At the r²SCAN level, Cd₂Rb₂S₄Sr (C2/m) shows a static dielectric constant of 9.7.